the reaction NH3* → NH2* + H* on Ru(0001) precovered with 1.9 (Cp) per nm², 1.59 nm² cell | rev-vdW-DF2 (remark: not checked against measurements) | ΔrE for separately adsorbed species: -0.40 eV
reaction Mo(Cp)* → Mo(cyclo[CCHCHCHCH])* + H* on Mo(111) | RPBE//rev-vdW-DF2 (remark: this method puts whole depositions too far uphill) | ΔrE for separately adsorbed species: 0.67 eV
a-SiO2 (4.1 Si-CH3/nm²), reaction SiMe3(NMe2) → SiMe3* + NMe2* (opening one of the surface's Si-O bonds; SiMe3(NMe2) = (dimethylamino)trimethylsilane), 1.45 nm² cell | optB88-vdW//r²SCAN+rVV10 (remark: not checked against measurements; may include the release of crowding strain; one patch of a glass that a learned potential made; the slab may have a lower form) | ΔEr for forming the adsorbed products from the non-interacting reactants: 0.62 eV
the reaction AlH(N(CH3)3)* → Al(N(CH3)3)* + H* on Al-terminated Al3Ti(110) | optB88-vdW//rev-vdW-DF2 (remark: this method puts whole depositions too far uphill) | ΔrE for separately adsorbed species: 0.19 eV